A Si atom (bonded to 2 Si at 2.35 to 2.41 Å and 1 Ge at 2.40 Å; 2.1 Å from the defect's centre; 6.2 Å into the Si0.5Ge0.5 from the interface) at a Ge vacancy (charge -1; spin moment 1 μB; 4.9 Å into the Si0.5Ge0.5 from the interface) in a stack of pseudomorphic Si0.5Ge0.5 on Si(001) was studied in r2SCAN ΔSCF on HSE06 geometries (remark: atoms' shifts narrowly missed their lab check; one small model of the interface; the mean of any spin-split line; includes a move of the unpaired electrons, which photoemission may not show; the frozen core made Si's shifts 12% too large in test molecules), where its core-level Si 2p binding-energy shift (relative to the same atom without the defect) equals -0.82 eV.
Within DD-PBE0 on HSE06 geometries, Sr on Hf's site next to interstitial H in HfO2 (Pca21) (charge 0, spin 1/2, about C1 symmetry, nucleus: H with 1 O at 0.97 Å, 1 Sr at 2.41 Å and 1 Hf at 2.48 Å, part of the defect, 3.54 Å from the atom with the most spin) (remark: this charge is never the stable one; the electron may be partly the host's own) is found to have an isotropic ¹H hyperfine coupling a of -0.01 MHz, an axial ¹H hyperfine coupling b (A∥ = a + 2b) of 1.26 MHz and a net spin on the atom (in its Voronoi cell) of 0.000 electrons.
Vacancy-mediated La diffusion in AlOs (Pm-3m) (at an Al lattice site with a paired Al vacancy, rich limits bounded by the pure elements or by spontaneously forming vacancies, no competing compounds included) was studied in optB86b-vdW on r2SCAN geometries (remark: the same calculation in r2SCAN missed its lab check; an upper bound; diffusion in real samples may be far faster), where its activation energy of diffusion with equilibrium vacancies (Os-rich) equals 5.42 eV and its activation energy of diffusion with equilibrium vacancies (Al-rich) equals 6.16 eV.
Within HISS, an O vacancy near the monoclinic-ZrO<sub>2</sub>(001)/amorphous-SiO<sub>2</sub> interface (4.6 Å deep in the a-SiO<sub>2</sub> layer measured from interface 2, bonded to 2 Si) (remark: one site in one model; shallow levels aren't counted) is found to have a stable charge with the Fermi level at the VBM of monoclinic ZrO2 of 2 e and a stable charge with the Fermi level at the CBM of monoclinic ZrO2 of 0.00 e.
Sn on Ga's site next to interstitial H in wurtzite GaN (P63mc) (charge +1, spin 1/2, about Cs symmetry, nucleus: N with 3 Ga at 1.95 to 1.97 Å and 1 Sn at 2.08 Å, 2.08 Å from the atom with the most spin) was studied in r2SCAN on HSE06 geometries (remark: this charge is never the stable one), where its quadrupole coupling eQVzz/h of ¹⁴N equals 0.48 MHz and its net spin on the atom (in its Voronoi cell) equals 0.127 electrons.
Within RPBE//rev-vdW-DF2, the reaction SiHCl3* → SiHCl2* + Cl* on Ru/Si-terminated CsCl-type RuSi(110) precovered with 6.2 CO per nm² (0.97 nm² cell) (remark: DFT didn't follow the whole path) is found to have an energy of the transition state relative to the gas-phase reactant of 2.58 eV.
Mg on B's site next to interstitial H in h-BN (P63/mmc) (at the measured lattice, charge -1, spin 1/2, about Cs symmetry, nucleus: N with 3 B at 1.43 to 1.48 Å, 1.48 Å from the atom with the most spin, mean of 2 alike) was studied in HSE06 hybrid DFT (remark: this charge is never the stable one), where its principal ¹⁴N hyperfine value (smallest in size) equals 8.05 MHz, its principal ¹⁴N hyperfine value (middle in size) equals 8.27 MHz, its principal ¹⁴N hyperfine value (largest in size) equals 14.0 MHz and its core-polarization part of the isotropic ¹⁴N hyperfine coupling equals -1.23 MHz.
Vacancy-mediated Pd diffusion in zirconium diboride (P6/mmm) (Zr-site substitutional–vacancy pair, vacancy also on the Zr site) was studied in RPBE on r2SCAN geometries (remark: not checked against measurements; may not be converged with the cell's size), where its solute-vacancy binding energy (positive if they attract) equals 0.21 eV.
The reaction Si3H8(g) → Si2H5* + SiH3* (dissociative adsorption; Si2H5 goes to the Ge rest atom and SiH3 to the Ge adatom) at an adatom and the nearest rest atom (bare Ge and bare Ge) on clean Ge(111)-(2×2) adatom reconstruction (A = 1.66 nm² per surface cell) was studied in r2SCAN+rVV10, where its Si-Ge distance at the transition state (a bond that the reaction forms, shorter of two) equals 2.68 Å, its Si-Ge distance at the transition state (a bond that the reaction forms, longer of two) equals 2.82 Å, its Si-Si distance at the transition state (a bond that the reaction breaks) equals 2.58 Å and its lower bound on the transition state's imaginary frequency equals 173 cm-1.
Au on Ge's site in rutile GeO2 (P42/mnm) (in its lowest form at each charge) was studied in DD-r2SCAN (remark: not checked against measurements), where its transition level above valence band (0/-1) equals 3.19 eV, its pressure coefficient of the transition level's height above the valence band (0/-1) equals 14 meV/GPa and its pressure coefficient of the transition level's depth below the conduction band (0/-1) equals 38 meV/GPa.
Within PBEsol on r2SCAN geometries, vacancy-mediated Pd diffusion in tantalum carbide (Fm-3m) (C-site substitutional–vacancy pair, vacancy also on the C site) (remark: not checked against measurements; activation energies built on it missed their lab check) is found to have a migration barrier (in all three dimensions) of 3.20 eV and a top of the highest hop in which the guest moves (above the lowest guest-vacancy pair) of 2.78 eV.
Within PBEsol on HSE06 geometries, Rh on Ga's site in InGaZnO4 (P2/m) (Ga and Zn ordered in rows, charge -1, spin 1/2, about Cs symmetry, nucleus: Ga with 5 O at 1.87 to 2.15 Å, 5.51 Å from the atom with the most spin) (remark: rough, as it's sensitive to the k-mesh; the isotropic part lacks core polarization) is found to have an isotropic ⁶⁹Ga hyperfine coupling a of 10.8 MHz and an axial ⁶⁹Ga hyperfine coupling b (A∥ = a + 2b) of 0.57 MHz.
Within r2SCAN meta-GGA, an additional Sc atom in porous low-k organosilicate (SiCOH) containing two CH3 groups for every three Si (charge state +1, ground-state site in each structural model, averaged over models) (remark: this method missed its lab check; the glass is a bond-switching model) is found to have a distance from Sc to its nearest atom of 1.90 Å.
the step Rh(CH<sub>2</sub>CHCH<sub>2</sub>)<sub>3</sub>* + O* → Rh(CH<sub>2</sub>CHCH<sub>2</sub>)<sub>2</sub>* + CH<sub>2</sub>CH(CH<sub>2</sub>)O* on Rh(211) with a preadsorbed O coverage of 7.9 nm⁻² (in-plane cell area 1.78 nm²) was studied in RPBE//rev-vdW-DF2 (remark: the layer rearranges into a higher form than its reference, and a lower one may exist; the barrier may be far too high, as the path may not begin at the reactant's lowest pose; the surface itself rearranges; only an estimate, as no saddle converged), where its activation barrier from the separately adsorbed reactants equals 2.26 eV.
Within DD-PBE0 on HSE06 geometries, a Ti dopant on a Mg site complexed with a Sc dopant on a Mg site in magnesium oxide (charge +1, spin 1, about C2v symmetry, nucleus: O with 4 Mg at 2.07 to 2.16 Å, 1 Sc at 2.11 Å and 1 Ti at 2.15 Å, 2.15 Å from the atom with the most spin, mean of 2 alike) is found to have an isotropic ¹⁷O hyperfine coupling a of 2.10 MHz, an axial ¹⁷O hyperfine coupling b (A∥ = a + 2b) of 1.66 MHz, a quadrupole coupling eQVzz/h of ¹⁷O of 0.70 MHz and a net spin on the atom (in its Voronoi cell) of 0.052 electrons.
gaseous Se(CF3)2 (name: bis(trifluoromethyl)selenium) was studied in binary-encounter-Bethe (BEB) theory on G0W0 levels//ωB97X-D3(BJ) (remark: not checked against measurements), where its electron energy at the peak of the ionization cross section equals 105 eV.